DFT results

Calculations on HfCl4 adsorbed on a full inhibitor layer of pyridine (bound by pyridine → C5H4N* + ½ H2; 5.2 per nm²), less one molecule per cell, on clean c-TaN(100), distorted (slab cell with a surface area of 1.54 nm²) with r2SCAN+rVV10 (remark: not checked against measurements; the ideal slab's distortion is peculiar to this cell) yield an adsorption energy for molecular (undissociated) adsorption, negative if favorable of -2.20 eV.

With rev-vdW-DF2//r2SCAN+rVV10, we obtain for the reaction MoF6 → MoF5(Cl)* + F* (in which the surface's Si-Cl bond parts, with what it took from the surface in brackets) on β-Si3N4(0001) with Cl and NH coverages of 6.0 and 6.0 nm⁻² (slab cell with a surface area of 1.50 nm²) (remark: not checked against measurements; a product has no bond to the surface, and might desorb) a ΔE_rxn (separated reactants → adsorbed products) of -0.62 eV.

Calculations on the reaction SiMe2Cl2 → C2H5Cl2Si* + H* (by C-H scission; SiMe2Cl2 = dichlorodimethylsilane) on clean Cu(111) surface (surface cell area 0.88 nm², p = 10 Pa) with transition-state theory on optB88-vdW//r2SCAN+rVV10 (remark: r2SCAN+rVV10 missed its lab check on sticking probabilities; assumes that the H is carried off; with estimated vibrations) yield a log10(r_net / s⁻¹) per site at 150 °C, competing reactions neglected of -12.1, a log10(r_net / s⁻¹) per site at 250 °C, competing reactions neglected of -9.7, a log10(r_net / s⁻¹) per site at 350 °C, competing reactions neglected of -8.1 and a log10(r_net / s⁻¹) per site at 450 °C, competing reactions neglected of -6.8.

Calculations on H2 adsorbed on hydroxylated monoclinic ZrO2(-111), with 4.5 bridging OH per nm², carrying the product of O-H* + RuCpEt(CO)2 → O-RuEt(CO)2* + CpH (surface cell area 1.33 nm², p = 10 Pa) with transition-state theory on HSE06-D3(BJ)//r2SCAN+rVV10 (remark: not checked against measurements; the reference surface relaxed to a lower form) yield a common logarithm of the fraction of sites occupied by the intact molecule at equilibrium at 250 °C, disregarding reactions of -7.2.

With transition-state theory on ωB97M-V//r2SCAN+rVV10, we obtain for (tert-butyl)phosphine adsorbed on dimerized (100) face of Si0.5Ge0.5 (2×1 reconstruction, every dimer atom singly Cl-terminated) (surface cell area 1.22 nm², p = 10 Pa) (remark: not checked against measurements; a lower, reacted state exists; one random arrangement of the alloy) a common logarithm of the fraction of sites occupied by the intact molecule at equilibrium at 250 °C, disregarding reactions of -11.3.

With transition-state theory on rev-vdW-DF2//r2SCAN+rVV10, we obtain for the reaction O-H* + SiHCl3 → O-SiHCl2* + HCl on amorphous Al2O3 with 7.2×10¹⁴ OH/cm² (surface cell area 1.11 nm², p = 10 Pa) (remark: this method missed its lab check on sticking probabilities; a lower path may exist; an adduct forms first, over the path's highest saddle; one patch of a glass that a learned potential made; other bonds change too; the slab has a lower form) a log10 of the fraction of impinging molecules that react at 250 °C of -2.4.

Calculations on HfCl4 adsorbed on a full inhibitor layer of FC6H4NH2 (bound by FC6H4NH2 + OH* → C6H5NF* + H2O; 3.3 per nm²), less one molecule per cell, on amorphous HfO2 with 6.7×10¹⁴ OH/cm² (slab cell with a surface area of 1.19 nm²) with transition-state theory on ωB97M-V//r2SCAN+rVV10 (remark: not checked against measurements; one patch of a glass that a learned potential made; with estimated vibrations) yield a kB T² d ln k_des/dT for molecular desorption at 250 °C of 2.98 eV, a log10[k_des,mol (s⁻¹)] at 150 °C of -17.4, a log10[k_des,mol (s⁻¹)] at 250 °C of -10.6 and a log10[k_des,mol (s⁻¹)] at 350 °C of -6.0.

With transition-state theory on r2SCAN+rVV10, we obtain for the reaction [C2H5O]* + MoO2Cl2 → Cl* + [C2H5O]MoO2Cl at a full inhibitor layer of ethanol (bound by EtOH + OH* → C2H5O* + H2O; 3.4 per nm²), less one molecule per cell, on native oxide of molybdenum, modeled as amorphous MoO3 with 4.1 OH per nm² (surface cell area 1.46 nm², p = 10 Pa) (remark: not checked against measurements; from a constrained structure, not a true saddle; in the adsorbed product the ligand only bridges to the surface; one patch of a glass that a learned potential made; the constraint may raise the top; the products lie above the transition state; with estimated vibrations) a log10(r_net / s⁻¹) per site at 250 °C, competing reactions neglected of 3.0, a log10(r_net / s⁻¹) per site at 400 °C, competing reactions neglected of 2.7 and a log10(r_net / s⁻¹) per site at 550 °C, competing reactions neglected of 2.1.

Calculations on the reaction O-H* + Cu(dmap)2 → O-Cu(dmap)* + Hdmap (Cu(dmap)2 = bis(1-dimethylamino-2-propoxo)copper) at a full inhibitor layer of (dimethylamino)trimethylsilane (bound by SiMe3(NMe2) + H* → SiC3H9* + C2H7N; 0.7 per nm²) on SiOCH, modeled as methylated amorphous SiO2 with 2.8 Si-CH3 and 1.4 OH per nm² (surface cell area 1.45 nm², p = 10 Pa) with transition-state theory on r2SCAN+rVV10 (remark: not checked against measurements; one patch of a glass that a learned potential made; the slab may have a lower form; with estimated vibrations) yield a log10(r_net / s⁻¹) per site at 150 °C, competing reactions neglected of -4.5, a log10(r_net / s⁻¹) per site at 250 °C, competing reactions neglected of -2.9 and a log10(r_net / s⁻¹) per site at 350 °C, competing reactions neglected of -1.8.

Calculations on the reaction Mo(cht)(CO)3 → C10H7MoO3* + H* (by C-H scission, on the surface's metal atoms; Mo(cht)(CO)3 = tricarbonyl(cycloheptatriene)molybdenum) at a full inhibitor layer of aniline (bound by aniline → C6H6N* + ½ H2; 4.5 per nm²) on bare TiN(100) (1.78 nm² cell) with rev-vdW-DF2//r2SCAN+rVV10 (remark: not checked against measurements; from a constrained structure, not a true saddle; other bonds change too) yield an ETS relative to the separated reactants of 4.33 eV, an Ea from the adsorbed state of 4.77 eV and a ΔE‡ shift of the TS level by the inhibitor (inhibited − uninhibited, best site on each) of 4.49 eV.

With HSE06-D3(BJ)//r2SCAN+rVV10, we obtain for the reaction Ru(EtCp)* + H2 → RuH(EtCp)* + H* (with that H on an atom that held the fragment) on Cu2O(100) with 5.6 bridging OH per nm² (a model of copper's native oxide), carrying the product of O-H* + Ru(EtCp)(dmpd) → O-Ru(EtCp)* + Hdmpd (slab cell with a surface area of 1.43 nm²) (remark: not checked against measurements; its electronic state is in doubt; the precursor's own reaction is doubtful) an Ea from the adsorbed state of 0.86 eV.

Calculations on Mo(CO)6 adsorbed on a full inhibitor layer of iodoethane (bound by EtI → C2H5* + I*; 2.6 per nm²) on clean Mo(110) surface (slab cell with a surface area of 1.54 nm²) with rev-vdW-DF2//r2SCAN+rVV10 (remark: not checked against measurements; it binds more strongly between the inhibitors; the inhibitors move aside, over an unknown barrier) yield an adsorption energy for molecular (undissociated) adsorption, negative if favorable of -0.40 eV.

With HSE06-D3(BJ)//r2SCAN+rVV10, we obtain for the reaction MoH2(PhEt)* + H2 → MoH3(PhEt·H)* on Si(100)-(2×1), with one H on each dimer atom, carrying the product of Mo(PhEt)2 → Mo(PhEt)* + PhEt (with further changes of bonds) (slab cell with a surface area of 1.18 nm²) (remark: not checked against measurements; a lower path may exist; the precursor's own reaction is doubtful) an Ea from the adsorbed state of 1.52 eV and an ETS relative to the separated reactants of 1.41 eV.

Calculations on tricarbonyl(trimethylenemethane)ruthenium adsorbed on a full inhibitor layer of butanethiol (bound by BuSH → C4H9S* + H*; 2.5 per nm²), less one molecule per cell, on clean TiC(100) (surface cell area 1.21 nm², p = 10 Pa) with transition-state theory on optB88-vdW//r2SCAN+rVV10 (remark: not checked against measurements; with estimated vibrations) yield a common logarithm of the fraction of sites occupied by the intact molecule at equilibrium at 250 °C, disregarding reactions of -1.8.

With rev-vdW-DF2//r2SCAN+rVV10, we obtain for ZrCl4 adsorbed on a full inhibitor layer of aniline (bound by aniline → C6H6N* + ½ H2; 2.7 per nm²) on clean W(110) surface (slab cell with a surface area of 1.48 nm²) (remark: not checked against measurements) an adsorption energy for molecular (undissociated) adsorption, negative if favorable of -0.63 eV.

Calculations on the reaction Mo(NtBu)2(NMe2)* + H2 → MoH(NtBu)(NHtBu)(NMe2)* (with further changes of bonds) on amorphous TiO2 with 4.1 OH per nm², carrying the product of O-H* + Mo(NtBu)2(NMe2)2 → O-Mo(NtBu)2(NMe2)* + HNMe2 (1.46 nm² cell) with r2SCAN+rVV10 (remark: one patch of a glass that a learned potential made; other bonds change too; the precursor's own reaction is doubtful) yield a QTAIM charge of the reacting Mo atom at the transition state of 2.32 e and a QTAIM charge of the reacting N atom at the transition state of -1.11 e.